Q: What does HSE06 give for Co2CrS4 (Imma, No. 74)?
A: The calculated E_g (direct) is 1.80 eV.

Task: estimate the HSE06 result for Ba2Cu3O4F2 (I4/mmm).
Answer: calculated E_g (direct) 3.51 eV

Task: estimate the r2SCAN+U result for iron titanium trioxide (FeTiO3) (P1, No. 1).
Answer: calculated E_g (direct) 2.05 eV

Q: What does HSE06 give for ordered Mg0.5Hg0.5Se (Pmn21, No. 31)?
A: The calculated E_g (direct) is 1.32 eV, the calculated energy gap including spin-orbit interaction is 1.26 eV and the calculated direct gap E_g,dir with spin-orbit coupling included is 1.26 eV.

Task: estimate the HSE06 result for cesium tetrafluoridobromate(III) (CsBrF4) (C2/c, No. 15).
Answer: calculated E_g (direct) 5.42 eV and calculated energy gap including spin-orbit interaction 5.34 eV

Task: estimate the r2SCAN+U result for KTl2V3F12 (R-3m, No. 166).
Answer: calculated E_g (direct) 1.32 eV and calculated energy gap including spin-orbit interaction 1.30 eV

Q: What does r2SCAN+rVV10 give for K2ErSbTe4 (P2/m, No. 10) (remark: 4f levels left out)?
A: The calculated E_g (direct) is 1.53 eV, the calculated energy gap including spin-orbit interaction is 1.36 eV and the calculated direct gap E_g,dir with spin-orbit coupling included is 1.36 eV.

Q: What does r2SCAN+rVV10 give for Pt(IO3)4 (P-1, No. 2)?
A: The calculated E_g (direct) is 2.33 eV and the calculated energy gap including spin-orbit interaction is 2.17 eV.

Q: What does HSE06 give for K2TlInBr6 (R3, No. 146)?
A: The calculated E_g (direct) is 3.35 eV, the calculated energy gap including spin-orbit interaction is 2.90 eV and the calculated direct gap E_g,dir with spin-orbit coupling included is 3.26 eV.

Q: What does r2SCAN give for Rb2PbNpO6 (Fm-3m, No. 225)?
A: The calculated E_g (direct) is 1.25 eV and the calculated energy gap including spin-orbit interaction is 1.17 eV.

Q: What does HSE06 give for K2HfSb2O6 (P-3m1)?
A: The calculated E_g (direct) is 4.58 eV, the calculated energy gap including spin-orbit interaction is 3.96 eV and the calculated direct gap E_g,dir with spin-orbit coupling included is 4.47 eV.

Q: What does HSE06 give for Rb3KBi2O5 (Cm)?
A: The calculated E_g (direct) is 4.16 eV, the calculated energy gap including spin-orbit interaction is 3.92 eV and the calculated direct gap E_g,dir with spin-orbit coupling included is 4.05 eV.

Task: estimate the HSE06 result for Y4GeTe4 (C2/m).
Answer: calculated E_g (direct) 0.93 eV and calculated energy gap including spin-orbit interaction 0.00 eV

Task: estimate the HSE06 result for Si3H (R-3m, No. 166).
Answer: calculated E_g (direct) 2.09 eV and calculated energy gap including spin-orbit interaction 1.43 eV

Task: estimate the HSE06 result for Ba5Nb3O3F20 (P63/m, No. 176).
Answer: calculated E_g (direct) 2.99 eV

Q: What does r2SCAN+rVV10 give for CsRb2BiI6 (R3, No. 146)?
A: The calculated E_g (direct) is 3.45 eV and the calculated energy gap including spin-orbit interaction is 2.27 eV.

Q: What does HSE06 give for Na2LaYS4 (P2/m, No. 10)?
A: The calculated E_g (direct) is 3.33 eV and the calculated energy gap including spin-orbit interaction is 3.26 eV.

Task: estimate the r2SCAN+rVV10 result for ZnScInTe3 (P21/m, No. 11).
Answer: calculated E_g (direct) 0.96 eV and calculated energy gap including spin-orbit interaction 0.46 eV

Q: What does HSE06 give for Hg2WO4 (C2/c)?
A: The calculated E_g (direct) is 2.95 eV, the calculated energy gap including spin-orbit interaction is 2.79 eV and the calculated direct gap E_g,dir with spin-orbit coupling included is 2.92 eV.

Q: What does HSE06 give for Li2HgRhF8 (Cmmm)?
A: The calculated E_g (direct) is 2.03 eV.

Task: estimate the HSE06 result for vacancy-ordered double perovskite rubidium hexaiodopalladate(IV).
Answer: calculated E_g (direct) 0.41 eV, calculated energy gap including spin-orbit interaction 0.33 eV and calculated direct gap E_g,dir with spin-orbit coupling included 0.52 eV

Q: What does HSE06 give for LaF3 (Pnma)?
A: The calculated E_g (direct) is 9.74 eV, the calculated energy gap including spin-orbit interaction is 9.68 eV and the calculated direct gap E_g,dir with spin-orbit coupling included is 9.68 eV.
In the lab, LaF3 (P-3c1) shows a band gap of 9.7 eV.

Task: estimate the HSE06 result for Ga3BN4 (Cm, No. 8).
Answer: calculated E_g (direct) 3.64 eV and calculated energy gap including spin-orbit interaction 3.64 eV

Task: estimate the HSE06 result for La3O2F5 (Pnma, No. 62).
Answer: calculated E_g (direct) 7.02 eV and calculated energy gap including spin-orbit interaction 6.98 eV

Q: What does HSE06 give for Rb2Co3S4 (Ibam, No. 72)?
A: The calculated E_g (direct) is 2.82 eV.

Q: What does HSE06 give for CsErZnTe3 (Cmcm) (remark: 4f levels left out)?
A: The calculated E_g (direct) is 2.10 eV, the calculated energy gap including spin-orbit interaction is 1.85 eV and the calculated direct gap E_g,dir with spin-orbit coupling included is 1.87 eV.
Measurements on it find a band gap of 2.12 eV (orthorhombic, approximate).

Q: What does HSE06 give for Ba2CaSeO6 (Fm-3m, No. 225)?
A: The calculated E_g (direct) is 4.26 eV and the calculated energy gap including spin-orbit interaction is 4.26 eV.

Q: What does HSE06 give for KCuP2Se5 (P21/c, No. 14)?
A: The calculated E_g (direct) is 2.33 eV and the calculated energy gap including spin-orbit interaction is 2.32 eV.

Task: estimate the r2SCAN result for Rb2(O2)F2 (P21/c, No. 14).
Answer: calculated E_g (direct) 1.88 eV

Task: estimate the HSE06 result for Rb2TlAcF8 (P2/m).
Answer: calculated E_g (direct) 5.19 eV, calculated energy gap including spin-orbit interaction 5.08 eV and calculated direct gap E_g,dir with spin-orbit coupling included 5.18 eV

Q: What does HSE06 give for Cs3ClF2 (P-3m1, No. 164)?
A: The calculated E_g (direct) is 6.39 eV and the calculated energy gap including spin-orbit interaction is 6.35 eV.

Q: What does HSE06 give for C16H20FNO2 (P1, No. 1)?
A: The calculated E_g (direct) is 5.35 eV and the calculated energy gap including spin-orbit interaction is 5.35 eV.